Simulation summary

When Co7Pt2Y3 [R-3m] is calculated with r2SCAN, the magnetic moment is 0.8 μB/atom.
We ran WC on NpSi2 (neptunium disilicide) [C2/c] and found that its magnetic moment is 0.0 μB/atom.